{"formula": "Mg-Au compound MgAu", "sg": "Pm-3m", "case": "at the lattice parameters of LiAu", "xc": "SCAN", "density of states within about 0.2 eV of the Fermi level [states/eV per atom]": 0.237}